La2CuInS5 (lanthanum copper indium sulfide) (Pnma, No. 62), (101) facet; DFT-r2SCAN; surface energy σ: 0.72 J/m²
Zr5Sn3B (zirconium tin boride) (P63/mcm, No. 193), (0001) facet; DFT-r2SCAN; surface energy σ: 1.65 J/m²
MgZr8 intermetallic (I4/mmm, No. 139), (301) facet; DFT-r2SCAN; surface energy σ: 1.56 J/m²
Na2Pd6B (sodium palladium boride) (Fm-3m, No. 225), (331) facet; DFT-r2SCAN; surface energy σ: 1.28 J/m²